Computed values

Q: What does rev-vdW-DF2 give for AlH2(N(CH3)2)* → AlH(N(CH3)2)* + H* on Al-terminated Al3Ti(110) (remark: this method missed its lab check)?
A: The forward activation barrier from the adsorbed reactant is 0.40 eV and the transition-state energy referenced to the vapour-phase reactant is -1.86 eV.